First-principles data

- orthorhombic trinickel disulfide [Cmcm, No. 63]: r2SCAN bulk modulus B0 138 GPa
- antiperovskite RhFe3N: r2SCAN volume 11.3 Å^3/atom
- orthorhombic CdH2F4 [Fddd, No. 70]: r²SCAN shifted to the HSE06 gap long-wavelength index of refraction 1.46, high-frequency dielectric constant ε∞ 2.14, real refractive index (589 nm) 1.47, long-wavelength birefringence 0.058, birefringence (λ = 589 nm) 0.059, Abbe number 96
- cubic MgBa2SbO6 [Fm-3m, No. 225]: r2SCAN theoretical energy gap including spin-orbit interaction 0.00 eV
- Ta6W2Mo [C2/m]: r2SCAN interband ε2 at 0.5 eV 91, interband ε2 at 0.75 eV 44, interband ε2 at 1 eV 25, interband ε2 at 1.25 eV 17, interband ε2 at 1.5 eV 16, interband ε2 at 2 eV 19
- cubic CoFeCrSi [F-43m, No. 216]: r2SCAN ⟨q_Bader⟩(Cr) 0.77 e, ⟨q_Bader⟩(Fe) -0.40 e, ⟨q_Bader⟩(Co) -0.37 e, ⟨q_Bader⟩(Si) 0.00 e
- orthorhombic GaZn2 [Pnma, No. 62]: r2SCAN interband ε2 at 0.5 eV 58, interband ε2 at 0.75 eV 31, interband ε2 at 1 eV 19, interband ε2 at 1.25 eV 19, interband ε2 at 1.5 eV 21, interband ε2 at 2 eV 45
- orthorhombic MnCs2Se3 [Cmcm, No. 63]: r²SCAN+rVV10 magnetic moment per atom 0.50 μB per atom
- Ta4MoAs4 [I4/m]: r2SCAN mean imaginary dielectric constant ε₂ due to interband transitions at wavelengths of 800 to 2500 nm 35
- HfCo2SiB [I4mm]: r2SCAN ρλ along the worst axis 15.5 ×10⁻¹⁶ Ω m²
- tetragonal CoK2FrO2 [I4/mmm, No. 139]: r2SCAN E_above_hull 0.0 meV atom⁻¹, mass density 4.74 g/cm³, formation energy E_f calculated with spin–orbit coupling (SOC) -1.192 eV/atom
- rhombohedral RhPtTe6 [R-3, No. 148]: r²SCAN+rVV10 unscreened free-electron (Drude) plasma energy 3.80 eV, lowest principal unscreened plasma frequency 3.16 eV, first (lowest) plasmon energy 17.98 eV, localised surface plasmon Q factor (−ε1/ε2) for 633 nm light 0.00, opaque-surface solar absorptance α_sol 37 %, daylight transmittance of a 10 nm film 15 %
- monoclinic FeP3O11 [C2/c, No. 15]: r²SCAN+U stiffness matrix element C11 65.4 GPa, stiffness matrix element C12 14.3 GPa, stiffness matrix element C13 7.0 GPa, stiffness matrix element C22 21.3 GPa, stiffness matrix element C23 -0.1 GPa, stiffness matrix element C33 45.5 GPa
- triclinic VPbF6 [P-1, No. 2]: r²SCAN+U effective density of states in the valence band at room temperature 1.3e+20 cm⁻³, E(VB) − E(VB−1) in the spin channel of the valence-band maximum 1.99 eV, ΔE to VB top of opposite spin 1.72 eV
- Li2AgRuF8 [Cmmm]: HSE06 theoretical lowest direct bandgap 1.35 eV
- monoclinic NpNiRbS3 [P21/m, No. 11]: r²SCAN+rVV10 average Bader volume of Rb 27.0 Å³, average Bader volume of Ni 12.6 Å³, average Bader volume of Np 19.4 Å³, average Bader volume of S 29.8 Å³